Relaxed structures from a DFT study of C on Si's site near the interface of SiO2 on 4H-SiC(11-20)

They can include metastable forms and reference structures, such as a clean host or a free molecule. Learned potentials proposed many of the starting structures, and made any amorphous part.

A periodic cell (C161H8O114Si211, charge -1, net moment 1 μB), relaxed in HSE06:
494
Lattice="10.6618 10.0772 0 -10.6618 10.0772 0 0.455 0.5969 26.1351" pbc="T T T"
C -2.566 12.191 0.549
C 8.096 12.262 0.546
C -4.245 9.532 0.64
Si 2.801 10.228 0.631
Si -7.847 10.265 0.649
Si 8.109 10.333 0.622
C 2.828 12.149 0.596
C -7.829 12.173 0.603
C -0.654 17.238 0.572
Si 4.555 5.192 0.74
C -6.111 7.098 0.661
C 4.522 7.079 0.669
Si -4.324 7.641 0.692
Si 6.312 7.636 0.664
C 6.397 9.532 0.65
Si -2.547 10.293 0.739
Si 4.561 15.284 0.723
Si 1.097 17.87 0.73
Si 1.016 2.62 0.776
C 0.923 4.525 0.792
C -4.337 4.634 0.84
Si -0.742 5.366 0.819
C -0.616 7.234 0.772
C 1.075 9.521 0.77
Si 1.031 12.706 0.779
Si -4.343 12.793 0.794
Si 6.33 12.839 0.777
C 0.927 14.592 0.779
Si -0.756 15.369 0.801
Si 1.167 7.678 0.914
C -4.354 14.655 0.85
C -9.493 9.595 0.981
Si -1.656 2.753 2.139
Si -1.643 17.861 2.121
C -3.394 7.124 2.244
C 7.254 7.103 2.209
Si -6.981 7.728 2.23
C -6.969 9.629 2.216
C 3.671 9.623 2.206
C 9.019 9.666 2.155
Si -5.209 10.232 2.186
Si 5.455 10.232 2.168
Si 0.125 10.254 2.239
Si -6.969 12.753 2.202
Si -1.648 12.8 2.153
Si 3.692 12.758 2.186
C 3.665 14.651 2.239
Si 0.117 0.201 2.279
C 0.105 2.078 2.28
C -1.641 4.641 2.296
C 3.672 4.557 2.259
Si -3.419 5.242 2.326
Si 1.901 5.162 2.301
Si 3.709 7.72 2.256
Si -1.62 7.782 2.256
C -1.649 9.667 2.251
C -5.208 12.116 2.283
C 0.116 12.136 2.272
C 5.454 12.13 2.261
C -1.647 14.686 2.293
Si -3.423 15.3 2.317
Si 1.891 15.282 2.264
C 1.917 17.166 2.28
C 1.975 7.034 2.392
C -4.304 9.623 3.745
C 6.355 9.622 3.73
Si 2.798 10.254 3.748
Si 8.126 10.272 3.714
C 2.789 12.147 3.743
C -2.535 12.168 3.735
C 8.128 12.17 3.718
C -0.762 17.206 3.707
Si 1.003 2.691 3.804
C -4.323 4.582 3.823
C 1.009 4.571 3.835
Si -0.757 5.225 3.822
Si 4.572 5.207 3.789
C -6.074 7.109 3.763
C -0.749 7.125 3.803
C 4.609 7.105 3.778
Si -4.299 7.74 3.771
Si 1.032 7.727 3.836
Si 6.378 7.739 3.754
C -9.647 9.626 3.814
C 1.026 9.616 3.776
Si -7.871 10.251 3.756
Si -2.538 10.278 3.775
C -7.878 12.145 3.751
Si -4.316 12.765 3.795
Si 1.011 12.774 3.792
Si 6.345 12.766 3.779
C -4.32 14.654 3.825
C 1.013 14.659 3.808
Si -0.756 15.304 3.799
Si 4.564 15.288 3.776
Si 1.021 17.815 3.778
Si 0.127 0.176 5.327
C 0.12 2.067 5.337
Si -1.653 2.696 5.289
C -1.652 4.586 5.34
C 3.683 4.58 5.325
Si -3.428 5.215 5.339
Si 1.91 5.211 5.345
C -3.418 7.111 5.315
C 7.252 7.111 5.3
Si -6.975 7.731 5.297
Si -1.645 7.742 5.324
Si 3.7 7.732 5.307
C -6.977 9.621 5.299
C -1.649 9.633 5.312
C 3.688 9.621 5.293
C 9.008 9.633 5.276
Si -5.203 10.251 5.292
Si 0.132 10.255 5.312
Si 5.466 10.25 5.28
C -5.205 12.143 5.326
C 0.126 12.147 5.326
C 5.459 12.143 5.316
Si -6.984 12.766 5.296
Si -1.647 12.781 5.293
Si 3.681 12.768 5.289
C -1.645 14.669 5.33
C 3.681 14.658 5.316
Si -3.422 15.294 5.335
Si 1.908 15.292 5.327
C 1.909 17.186 5.32
Si -1.641 17.821 5.269
C 1.923 7.106 5.357
C -6.084 7.107 6.836
C 4.587 7.107 6.841
Si -4.309 7.734 6.843
Si 6.361 7.734 6.833
C -4.313 9.622 6.837
C 6.349 9.621 6.828
Si -7.868 10.25 6.838
Si -2.538 10.258 6.844
Si 2.798 10.251 6.832
Si 8.124 10.254 6.822
C -7.872 12.145 6.838
C 2.793 12.146 6.832
C 8.121 12.148 6.835
C -2.538 12.152 6.839
Si 4.573 15.289 6.849
C -0.751 17.193 6.822
Si 1.025 17.811 6.849
Si 1.012 2.693 6.866
C -4.314 4.581 6.87
C 1.019 4.582 6.878
Si -0.756 5.214 6.864
Si 4.578 5.212 6.854
C -0.75 7.112 6.858
Si 1.027 7.734 6.871
C -9.645 9.622 6.863
C 1.02 9.623 6.852
Si -4.316 12.771 6.856
Si 1.016 12.772 6.859
Si 6.345 12.768 6.85
C -4.31 14.66 6.868
C 1.021 14.661 6.866
Si -0.753 15.296 6.852
C 0.123 2.07 8.409
Si -1.653 2.693 8.38
C -1.645 4.582 8.394
C 3.688 4.579 8.391
Si -3.42 5.213 8.395
Si 1.914 5.212 8.404
C -3.414 7.108 8.38
C 1.92 7.108 8.4
C 7.252 7.109 8.371
Si -6.97 7.729 8.369
Si -1.64 7.735 8.387
Si 3.696 7.73 8.371
C -6.979 9.618 8.378
C -1.649 9.624 8.382
C 3.684 9.618 8.373
C 9.012 9.624 8.367
Si 5.46 10.25 8.369
Si -5.204 10.251 8.377
Si 0.127 10.255 8.388
Si 10.789 10.253 8.392
C -5.206 12.146 8.395
C 0.125 12.149 8.403
C 5.456 12.144 8.39
Si -6.984 12.767 8.374
Si -1.65 12.774 8.381
Si 3.679 12.767 8.37
C -1.64 14.663 8.387
C 3.688 14.656 8.389
Si -3.416 15.292 8.392
Si 1.914 15.29 8.396
C 1.916 17.186 8.387
Si -1.636 17.812 8.365
Si 1.011 2.693 9.949
C -4.304 4.579 9.933
C 1.027 4.58 9.943
Si -0.747 5.212 9.921
Si 4.585 5.208 9.922
C -6.072 7.101 9.896
C -0.74 7.108 9.919
C 4.594 7.101 9.895
Si -4.298 7.731 9.911
Si 1.032 7.734 9.928
Si 6.368 7.731 9.904
C -9.65 9.625 9.931
C -4.317 9.621 9.916
C 1.012 9.626 9.928
C 6.346 9.621 9.909
Si -7.872 10.246 9.915
Si 2.79 10.247 9.91
Si -2.541 10.252 9.915
Si 8.122 10.25 9.905
C -7.877 12.139 9.903
C -2.544 12.147 9.921
C 2.786 12.139 9.899
C 8.117 12.145 9.92
Si -4.319 12.769 9.934
Si 1.012 12.771 9.945
Si 6.342 12.767 9.931
C -4.302 14.658 9.931
C 1.029 14.659 9.938
Si -0.745 15.291 9.914
Si 4.583 15.285 9.923
C -0.738 17.186 9.903
Si 1.032 17.811 9.922
C -3.382 7.107 11.439
C 7.284 7.107 11.431
Si -6.957 7.715 11.425
Si 3.706 7.716 11.421
C -1.655 9.625 11.45
C 3.678 9.606 11.446
C 9.007 9.625 11.441
Si 5.442 10.254 11.442
Si -6.995 12.76 11.431
Si 3.667 12.76 11.428
C -1.626 14.66 11.448
Si -1.609 17.816 11.443
C 0.109 2.083 11.511
Si -1.661 2.693 11.457
C -1.629 4.581 11.453
C 3.696 4.565 11.458
Si -3.406 5.21 11.461
Si 1.929 5.212 11.474
C 1.931 7.107 11.454
Si -1.611 7.737 11.455
C -6.984 9.606 11.453
Si -5.22 10.254 11.45
Si 0.12 10.262 11.468
C -5.219 12.147 11.477
C 5.443 12.146 11.472
C 0.11 12.161 11.506
Si -1.66 12.772 11.456
C 3.696 14.642 11.461
Si -3.404 15.288 11.458
Si 1.93 15.29 11.472
C 1.93 17.184 11.454
Si 0.12 20.338 11.469
C -6.012 7.037 12.897
C 4.655 7.037 12.89
Si -4.277 7.74 12.949
Si 6.387 7.742 12.941
C -7.928 12.114 12.909
C 2.733 12.115 12.906
C -4.284 4.572 13.015
C 1.081 4.623 13.045
Si -0.713 5.231 12.966
Si 4.599 5.161 12.999
C -0.705 7.114 12.997
Si 1.077 7.745 13.003
C -4.358 9.631 12.982
C 0.999 9.622 13.001
C 6.306 9.631 12.972
Si -7.896 10.234 12.985
Si -2.578 10.228 12.981
Si 2.766 10.235 12.978
Si 8.084 10.229 12.972
C -2.578 12.126 12.988
C 8.084 12.125 12.989
Si -4.332 12.766 13.03
Si 6.33 12.766 13.026
C -4.282 14.65 13.012
C 1.083 14.702 13.045
Si 4.598 15.237 13.007
Si -0.71 15.312 12.96
C -0.704 17.193 12.988
Si 1.077 17.823 13.006
C 1 19.699 13.003
Si 1.015 2.725 13.06
Si 1.016 12.803 13.055
Si -1.685 2.729 14.439
Si -6.8 7.686 14.396
Si 3.867 7.687 14.387
Si -7.091 12.676 14.428
Si 3.57 12.674 14.427
Si -1.684 12.812 14.432
C -1.628 4.609 14.473
Si -3.379 5.301 14.494
C -3.399 7.161 14.495
C 2.083 7.21 14.52
C 7.264 7.167 14.489
Si -1.638 7.698 14.521
C -6.948 9.528 14.484
C 3.716 9.528 14.471
C -1.673 9.556 14.46
C 8.988 9.559 14.451
Si 0.036 10.219 14.501
Si 10.697 10.219 14.501
C 5.357 12.121 14.548
C -1.626 14.693 14.467
Si -3.378 15.384 14.489
C 2.078 17.289 14.533
Si -1.638 17.781 14.509
C 0.061 2.038 14.59
C 3.727 4.501 14.583
Si 1.994 5.33 14.59
Si -5.216 10.224 14.571
Si 5.445 10.226 14.556
C -5.303 12.122 14.557
C 0.06 12.118 14.583
C 3.727 14.575 14.598
Si 1.995 15.407 14.594
H -2.165 9.934 15.364
H 8.492 9.935 15.353
H -7.781 12.166 15.628
H 2.884 12.155 15.626
O -5.897 7.275 15.732
O 4.77 7.283 15.725
O 0.962 5.058 15.814
O -0.962 6.913 15.842
O -7.605 9.485 15.791
O -4.458 9.469 15.823
O 0.563 9.463 15.849
O 3.058 9.486 15.776
O 6.205 9.483 15.809
O 5.49 12.758 15.844
O -4.234 15.094 15.85
O 0.96 15.143 15.818
O -0.958 17.005 15.831
O -4.234 5.009 15.854
Si -0.645 5.304 15.908
Si 1.791 8.412 15.944
O -5.18 12.772 15.851
Si -0.645 15.398 15.899
O 0.559 19.543 15.851
O 0.336 2.427 15.979
Si -4.36 7.825 15.968
Si 6.306 7.841 15.961
O -2.201 12.423 15.956
O 8.46 12.411 15.961
O 0.338 12.521 15.967
Si 4.997 14.338 16.002
Si -5.671 14.356 15.985
Si 1.785 18.493 15.965
Si -0.972 2.79 16.945
Si -0.969 12.895 16.928
O -1.049 4.411 17.211
O -1.058 14.512 17.201
O 1.682 7.606 17.323
O 4.358 4.577 17.425
O -3.699 7.493 17.416
O 6.973 7.536 17.409
O 1.664 17.722 17.367
O 4.397 14.603 17.462
O -0.974 2.038 18.338
O -0.954 12.159 18.326
Si 1.762 7.741 18.927
Si -3.47 8.091 18.92
Si 7.142 8.062 18.948
O -2.029 8.846 18.989
Si -6.121 14.301 18.985
Si 4.599 14.295 19.033
Si 1.74 17.852 18.975
O -7.345 8.03 19.241
O 3.336 7.984 19.198
O 8.621 8.687 19.19
O -4.781 9.014 19.151
O 5.873 9.048 19.166
O -6.791 12.89 19.294
O -4.55 14.225 19.319
O 0.653 8.842 19.355
O 4.12 12.813 19.369
O 6.151 14.401 19.428
O 0.63 18.937 19.434
O -6.882 10.431 19.61
O 3.691 10.37 19.634
O 1.433 6.393 19.769
O 1.431 16.508 19.828
Si -1.343 2.059 19.914
O 3.811 5.309 19.906
Si -6.228 9.007 19.862
Si 4.415 8.978 19.864
Si -1.281 12.171 19.904
O 3.744 15.333 19.898
Si -0.791 9.175 20.004
O 6.989 6.914 20.058
O -3.429 7.039 20.134
O 7.781 12.514 20.142
O -2.832 12.471 20.177
Si -0.796 19.2 20.163
O 1.687 1.864 20.314
Si -7.377 11.776 20.273
Si 3.415 11.758 20.342
O 1.835 12.075 20.345
O -0.883 10.718 20.42
O 9.662 10.681 20.471
Si -3.782 13.68 20.635
O -0.48 3.153 20.724
O -0.418 13.257 20.717
Si 6.907 13.739 20.707
Si 2.485 5.651 20.763
Si 2.492 15.762 20.81
Si 0.991 2.922 21.321
O 1.788 4.324 21.338
Si 1.048 13.051 21.348
O -2.975 14.888 21.311
O -2.889 4.848 21.368
O -0.908 8.418 21.414
O 4.593 8.578 21.415
O -6.04 8.653 21.421
O 1.759 14.492 21.463
Si -3.599 16.355 21.541
Si -3.459 6.334 21.593
O -0.752 18.474 21.611
O -4.85 13.227 21.728
O -6.943 11.812 21.825
O 5.867 13.263 21.812
O 3.902 11.691 21.868
O 2.965 6.581 22.001
O 3.055 16.695 22.011
O 5.577 6.267 22.188
O -4.98 6.365 22.155
Si 4.361 7.317 22.397
Si -6.221 7.374 22.392
O -2.655 17.091 22.592
O -2.542 7.025 22.726
Si -5.664 12.245 22.693
O 0.994 2.308 22.82
Si -1.659 8.366 22.836
Si 5.167 12.166 22.773
O 1.03 12.372 22.822
Si -1.714 18.35 22.915
O -4.759 10.976 23.043
O 8.091 9.579 23.13
O -2.647 9.596 23.152
O 6.116 10.97 23.164
O 4.339 7.847 23.915
O -6.213 7.915 23.91
O 8.067 12.274 23.875
O -0.526 8.286 23.994
Si -3.453 10.739 23.964
O -2.581 12.105 23.972
O -6.123 12.986 24.04
O -0.569 3.857 24.126
O 4.549 12.944 24.054
O -0.617 13.838 24.069
Si 0.862 3.132 24.198
Si 7.5 10.737 24.161
Si 0.866 13.206 24.193
O -0.986 17.807 24.311
O 2.233 4.012 24.37
O -3.054 4.651 24.45
O 2.235 14.082 24.374
O -3.094 14.622 24.454
Si -2.003 3.386 24.759
Si -2.014 13.391 24.782
O 0.531 19.244 24.972
Si 3.648 3.665 25.139
Si 3.666 13.721 25.128
O 8.882 10.422 25.27
C -0.269 18.378 25.254
Si 3.932 8.338 25.386
Si -6.674 8.38 25.378
Si -0.364 8.98 25.436
O -4.173 10.467 25.419
O 4.32 5.092 25.55
Si -2.896 5.84 25.545
O 7.362 7.362 25.488
O -3.209 7.458 25.495
O -6.795 10.017 25.502
O 3.83 9.97 25.487
O 6.416 10.518 25.474
O 4.322 15.161 25.546
Si -2.938 15.84 25.542
O 0.794 2.393 25.643
O 0.958 9.958 25.567
O -1.519 10.112 25.555
O -1.292 5.694 25.726
O 2.445 7.734 25.73
O 0.756 12.524 25.659
H 6.015 13.021 25.741
O 2.513 17.848 25.677
H -4.658 12.944 25.767
O -1.342 15.605 25.757
H 1.891 15.598 26.039
H 1.9 5.525 26.058

A periodic cell (C161H8O114Si211, charge -2), relaxed in HSE06:
494
Lattice="10.6618 10.0772 0 -10.6618 10.0772 0 0.455 0.5969 26.1351" pbc="T T T"
C 8.134 12.169 0.515
C -4.244 9.511 0.626
C 6.539 9.488 0.558
Si 2.818 10.222 0.629
C 2.833 12.141 0.59
C -7.847 12.154 0.61
C -2.558 12.172 0.555
Si 4.583 5.177 0.746
C -6.133 7.075 0.66
C 4.575 7.072 0.671
Si -4.345 7.616 0.671
Si 6.396 7.589 0.668
Si -7.956 10.204 0.671
Si 8.277 10.232 0.656
Si -2.547 10.275 0.738
Si 4.566 15.274 0.743
Si 1.017 2.61 0.795
C 0.936 4.522 0.808
C -4.324 4.58 0.835
Si -0.734 5.339 0.809
C -0.604 7.212 0.754
C 1.093 9.501 0.76
Si 1.026 12.707 0.78
Si -4.332 12.787 0.8
Si 6.356 12.779 0.775
C 0.938 14.571 0.794
Si 1.005 17.882 0.796
Si 1.185 7.657 0.906
C -9.594 9.594 0.877
C -4.326 14.65 0.857
Si -0.731 15.429 0.858
C -0.62 17.181 0.891
Si -1.626 2.707 2.145
Si 5.513 10.205 2.143
C -3.396 7.099 2.228
Si -6.983 7.721 2.246
Si -1.618 7.76 2.242
C -6.962 9.616 2.224
C -1.64 9.644 2.246
C 3.715 9.606 2.187
C 9.04 9.635 2.242
Si -10.489 10.215 2.248
Si -5.22 10.211 2.178
Si 0.134 10.238 2.231
Si -6.97 12.728 2.195
Si 3.707 12.745 2.184
Si -1.645 12.791 2.165
Si -1.586 17.805 2.224
C 0.12 2.049 2.295
C 3.689 4.543 2.263
C -1.636 4.609 2.284
Si 1.917 5.149 2.305
Si -3.412 5.214 2.321
C 7.267 7.085 2.252
Si 3.74 7.701 2.256
C -5.201 12.101 2.283
C 0.122 12.115 2.271
C 5.477 12.097 2.257
C -1.648 14.649 2.32
C 3.68 14.627 2.252
Si -3.403 15.282 2.339
Si 1.894 15.284 2.268
C 1.955 17.147 2.315
C 1.998 7.024 2.386
C -4.293 9.605 3.741
C 6.371 9.603 3.733
Si 2.824 10.238 3.739
Si 8.148 10.251 3.746
C -2.53 12.141 3.744
C 2.802 12.129 3.739
C 8.137 12.153 3.728
Si 1.012 2.666 3.806
C -4.315 4.562 3.823
C 1.02 4.555 3.837
Si -0.747 5.201 3.814
Si 4.582 5.189 3.796
C -6.054 7.093 3.777
C -0.74 7.105 3.791
C 4.616 7.09 3.792
Si -4.292 7.723 3.767
Si 1.044 7.71 3.828
Si 6.39 7.716 3.772
C -9.642 9.608 3.846
C 1.046 9.599 3.766
Si -7.871 10.223 3.755
Si -2.532 10.257 3.774
C -7.869 12.126 3.757
Si -4.31 12.746 3.797
Si 6.36 12.747 3.782
Si 1.019 12.764 3.788
C -4.315 14.634 3.842
C 1.019 14.64 3.817
Si -0.753 15.297 3.817
Si 4.572 15.276 3.78
C -0.759 17.187 3.843
Si 1.027 17.796 3.796
C 0.127 2.054 5.348
Si -1.642 2.681 5.292
C -1.643 4.572 5.34
C 3.688 4.564 5.333
Si -3.418 5.2 5.335
Si 1.917 5.195 5.346
C -3.404 7.096 5.314
C 7.255 7.096 5.33
Si -6.967 7.717 5.302
Si -1.634 7.725 5.317
Si 3.705 7.716 5.31
C -6.968 9.605 5.31
C -1.634 9.614 5.31
C 3.697 9.606 5.294
C 9.013 9.622 5.318
Si -10.526 10.233 5.337
Si -5.198 10.232 5.288
Si 0.145 10.241 5.304
Si 5.475 10.235 5.278
C -5.199 12.125 5.331
C 0.135 12.13 5.326
C 5.467 12.128 5.317
Si -6.979 12.748 5.295
Si -1.642 12.765 5.296
Si 3.689 12.756 5.286
C 3.688 14.643 5.322
Si -3.413 15.278 5.347
Si 1.913 15.282 5.328
C 1.923 17.171 5.347
Si -1.632 17.806 5.337
C 1.927 7.092 5.358
C -1.641 14.647 5.352
C -6.073 7.094 6.845
Si -4.301 7.72 6.839
Si 6.362 7.721 6.846
C -4.304 9.608 6.838
C 6.352 9.611 6.837
Si -7.864 10.235 6.84
Si -2.529 10.243 6.839
Si 2.804 10.24 6.829
Si 8.129 10.245 6.839
C -7.867 12.132 6.844
C -2.533 12.135 6.845
C 2.799 12.133 6.833
C 8.125 12.139 6.844
Si 4.579 15.278 6.848
Si 1.018 2.679 6.868
C -4.308 4.57 6.87
C 1.025 4.569 6.883
Si -0.749 5.202 6.861
Si 4.582 5.198 6.857
C -0.742 7.099 6.858
C 4.588 7.094 6.851
Si 1.033 7.722 6.869
C -9.639 9.611 6.885
C 1.027 9.611 6.852
Si -4.311 12.756 6.857
Si 1.021 12.762 6.856
Si 6.351 12.758 6.85
C -4.307 14.645 6.88
C 1.026 14.647 6.874
Si -0.749 15.284 6.866
C -0.744 17.178 6.882
Si 1.032 17.799 6.864
C 0.125 2.061 8.416
Si -1.649 2.685 8.382
C -1.639 4.574 8.395
C 3.692 4.569 8.397
Si -3.414 5.204 8.391
Si 1.918 5.202 8.404
C -3.407 7.098 8.382
C 1.923 7.099 8.404
C 7.254 7.099 8.389
Si -6.963 7.719 8.371
Si -1.634 7.724 8.383
Si 3.698 7.72 8.373
C -6.973 9.608 8.384
C -1.643 9.613 8.383
C 3.687 9.609 8.376
C 9.014 9.616 8.389
Si -5.199 10.239 8.373
Si 0.133 10.246 8.383
Si 5.462 10.242 8.371
C -5.202 12.134 8.399
C 0.129 12.139 8.405
C 5.459 12.136 8.394
Si -6.98 12.756 8.373
Si -1.647 12.764 8.382
Si 3.683 12.759 8.367
C 3.692 14.647 8.391
C -1.638 14.65 8.401
Si -3.412 15.281 8.398
Si 1.918 15.281 8.398
C 1.925 17.175 8.404
Si -1.633 17.803 8.394
Si 0.13 20.32 8.4
Si 1.013 2.686 9.949
C -4.3 4.573 9.933
C 1.031 4.574 9.947
Si -0.743 5.206 9.918
Si 4.587 5.2 9.924
C -6.066 7.094 9.9
C -0.735 7.101 9.92
C 4.594 7.094 9.902
Si -4.293 7.724 9.908
Si 1.035 7.727 9.927
Si 6.369 7.725 9.912
C -9.647 9.618 9.944
C -4.312 9.614 9.918
C 1.015 9.619 9.929
C 6.346 9.615 9.918
Si -7.87 10.238 9.915
Si -2.537 10.244 9.911
Si 2.793 10.24 9.908
Si 8.123 10.245 9.915
C -7.875 12.131 9.906
C -2.541 12.139 9.925
C 2.788 12.132 9.9
C 8.118 12.14 9.925
Si -4.317 12.761 9.934
Si 1.014 12.765 9.943
Si 6.344 12.762 9.931
C -4.3 14.65 9.939
C 1.031 14.652 9.943
Si -0.743 15.284 9.921
Si 4.586 15.278 9.918
C -0.735 17.179 9.931
Si 1.036 17.804 9.929
C -3.378 7.103 11.439
C 7.284 7.104 11.443
Si -6.954 7.711 11.422
Si 3.707 7.712 11.422
C -1.653 9.621 11.45
C 3.679 9.602 11.45
Si -5.218 10.25 11.447
Si 5.443 10.251 11.446
Si -6.994 12.755 11.43
Si 3.668 12.756 11.425
C 0.11 2.08 11.514
Si -1.66 2.69 11.456
C -1.626 4.578 11.453
C 3.697 4.56 11.461
Si -3.403 5.206 11.456
Si 1.932 5.209 11.473
C 1.933 7.103 11.459
Si -1.608 7.734 11.451
C -6.982 9.601 11.456
C 9.007 9.622 11.454
Si 0.121 10.258 11.464
C -5.218 12.142 11.479
C 5.443 12.143 11.477
C 0.111 12.157 11.508
Si -1.659 12.767 11.456
C 3.698 14.638 11.456
C -1.626 14.655 11.456
Si -3.403 15.284 11.461
Si 1.932 15.286 11.47
C 1.934 17.18 11.461
Si -1.608 17.812 11.457
Si 0.121 20.334 11.473
C -6.009 7.036 12.895
C 4.653 7.036 12.895
Si -4.276 7.74 12.945
Si 6.386 7.741 12.946
C -7.929 12.111 12.91
C 2.733 12.113 12.906
C -4.282 4.571 13.012
C 1.083 4.623 13.047
Si -0.71 5.232 12.96
Si 4.599 5.159 12.998
C -0.704 7.114 12.996
Si 1.077 7.746 13.003
C -4.356 9.63 12.981
C 1 9.621 13.001
C 6.305 9.632 12.981
Si -7.896 10.232 12.984
Si -2.578 10.227 12.976
Si 2.766 10.233 12.977
Si 8.084 10.228 12.979
C -2.578 12.124 12.991
C 8.081 12.125 12.989
Si -4.333 12.764 13.029
Si 6.328 12.765 13.028
C -4.283 14.647 13.016
C 1.082 14.7 13.045
Si 4.599 15.237 12.993
Si -0.71 15.309 12.962
C -0.704 17.191 13.002
Si 1.077 17.822 13.007
C 1 19.698 13.008
Si 1.016 2.724 13.057
Si 1.016 12.802 13.053
Si -1.686 2.735 14.429
Si -6.8 7.685 14.389
Si 3.861 7.688 14.387
Si -7.093 12.675 14.427
Si 3.568 12.676 14.423
Si -1.685 12.812 14.433
C -1.625 4.615 14.467
Si -3.376 5.305 14.484
C -3.398 7.165 14.494
C 2.079 7.213 14.526
C 7.262 7.165 14.495
Si -1.639 7.704 14.514
C -6.947 9.527 14.481
C 3.715 9.529 14.474
C -1.674 9.559 14.456
C 8.987 9.56 14.461
Si 0.034 10.223 14.495
Si 10.696 10.22 14.502
C -1.625 14.691 14.471
Si -3.376 15.382 14.488
C 2.079 17.288 14.53
Si -1.64 17.781 14.518
C 0.058 2.042 14.586
C 3.725 4.501 14.582
Si 1.994 5.331 14.589
Si -5.217 10.225 14.566
Si 5.444 10.227 14.564
C -5.306 12.122 14.557
C 0.059 12.12 14.584
C 5.354 12.125 14.558
C 3.724 14.579 14.575
Si 1.993 15.408 14.586
H -2.165 9.936 15.36
H 8.495 9.936 15.365
H -7.782 12.168 15.629
H 2.876 12.17 15.624
O -5.899 7.274 15.725
O 4.759 7.277 15.725
O -4.23 5.012 15.845
O 0.962 5.067 15.817
O -0.961 6.926 15.839
O -7.603 9.483 15.789
O -4.46 9.474 15.819
O 0.561 9.476 15.847
O 3.057 9.491 15.78
O 6.198 9.475 15.82
O -4.23 15.09 15.85
O 0.962 15.143 15.814
O -0.963 17.003 15.843
Si -0.644 5.319 15.899
Si 1.785 8.423 15.945
O -5.184 12.772 15.852
O 5.47 12.777 15.854
Si -0.644 15.397 15.9
O 0.562 19.549 15.853
O 0.33 2.442 15.973
Si -4.365 7.83 15.963
Si 6.294 7.831 15.961
O -2.203 12.423 15.958
O 8.452 12.426 15.95
O 0.336 12.516 15.972
Si -5.671 14.359 15.977
Si 4.988 14.366 15.972
Si 1.784 18.493 15.955
Si -0.98 2.816 16.926
Si -0.971 12.894 16.93
O -1.059 4.434 17.202
O -1.054 14.511 17.204
O 1.662 7.649 17.344
O 4.362 4.604 17.412
O -3.727 7.508 17.422
O 6.934 7.506 17.419
O 4.354 14.707 17.402
O 1.65 17.712 17.351
O -0.989 2.078 18.323
O -0.969 12.167 18.334
Si 1.695 7.859 18.94
Si -3.522 8.134 18.916
Si 7.146 8.13 18.913
O -2.089 8.899 18.988
O 8.576 8.897 18.982
Si -6.124 14.402 18.985
Si 4.529 14.4 18.969
Si 1.699 17.9 18.953
O 5.834 9.048 19.143
O -4.835 9.051 19.142
O -7.402 8.11 19.231
O 3.254 8.147 19.238
O 0.579 8.967 19.323
O -6.695 12.958 19.326
O 3.904 12.969 19.276
O 6.094 14.397 19.338
O -4.566 14.437 19.375
O 0.58 19.001 19.353
O -6.904 10.495 19.617
O 3.798 10.52 19.647
O 3.731 5.42 19.826
O 1.372 6.536 19.816
O 1.388 16.572 19.831
Si -1.347 2.145 19.895
Si -6.275 9.061 19.87
Si 4.4 9.072 19.878
Si -1.351 12.231 19.901
O 3.752 15.48 19.856
Si -0.863 9.246 20.009
Si -0.864 19.31 20.015
O -3.483 7.087 20.133
O 7.184 7.08 20.127
O -2.9 12.583 20.112
O 7.767 12.571 20.13
O 1.713 2.005 20.253
Si -7.357 11.858 20.273
Si 3.277 11.878 20.254
O 1.678 12.049 20.257
O -1.016 10.776 20.46
O 9.668 10.77 20.451
Si 6.861 13.798 20.632
O -0.484 3.245 20.687
O -0.492 13.314 20.724
Si -3.803 13.796 20.653
Si 2.455 5.766 20.751
Si 2.47 15.812 20.779
Si 0.996 3.028 21.283
O 1.76 4.445 21.32
O -2.952 4.894 21.319
Si 0.988 13.072 21.309
O 1.777 14.479 21.348
O -2.94 14.964 21.336
O -0.933 8.451 21.401
O -6.094 8.679 21.422
O 4.584 8.681 21.428
O -0.988 18.519 21.406
Si -3.505 6.381 21.59
Si -3.52 16.443 21.578
O 5.794 13.337 21.724
O -6.933 11.878 21.823
O 3.669 11.963 21.811
O -4.852 13.318 21.752
O 2.994 6.658 21.991
O 3.014 16.707 22.012
O 5.618 6.372 22.125
O -5.017 6.408 22.166
Si -6.274 7.406 22.41
Si 4.387 7.391 22.388
O -2.549 7.032 22.71
Si -5.656 12.301 22.7
Si 4.96 12.357 22.675
O -2.612 17.122 22.722
O 1.034 2.397 22.758
Si -1.672 8.379 22.834
O 1.011 12.411 22.787
Si -1.791 18.497 22.807
O 7.88 9.664 23.017
O -4.743 11.028 23.014
O 5.813 11.053 23.01
O -2.667 9.599 23.151
O -6.279 7.92 23.925
O 4.394 7.884 23.915
Si 7.13 10.792 23.899
O 8.035 12.134 23.926
O -0.634 3.768 24.025
O -0.528 8.287 23.978
Si -3.458 10.758 23.96
O -2.563 12.107 23.971
O 4.538 13.062 24.039
O -6.12 13.008 24.055
O -0.622 13.837 24.06
O -0.778 18.534 24.074
Si 0.86 3.154 24.173
Si 0.856 13.217 24.185
O 0.578 20.288 24.189
O 2.235 4.031 24.357
O 2.219 14.103 24.352
O -3.063 4.571 24.456
O -3.071 14.623 24.47
C -0.405 19.742 24.56
Si -2.011 3.311 24.762
Si -2.004 13.388 24.802
Si 3.633 3.66 25.164
Si 3.624 13.767 25.153
Si 3.978 8.334 25.404
Si -6.764 8.379 25.402
Si -0.353 8.97 25.43
O 9.348 10.165 25.393
O 6.526 10.424 25.366
O -4.164 10.475 25.408
Si -2.888 5.785 25.542
O -3.211 7.402 25.488
O 7.432 7.353 25.47
O -6.778 10.006 25.54
O 3.885 9.973 25.491
O 0.732 2.51 25.643
O 4.32 5.089 25.565
O 0.979 9.936 25.552
O -1.502 10.101 25.554
O 0.776 12.515 25.641
O 4.308 15.182 25.561
Si -2.869 15.833 25.563
O -1.277 5.636 25.706
O 2.488 7.733 25.725
H 6.028 12.946 25.747
O 2.396 17.91 25.659
H -4.649 12.948 25.77
O -1.283 15.608 25.764
H 1.917 5.511 26.07
H 1.878 15.607 26.054
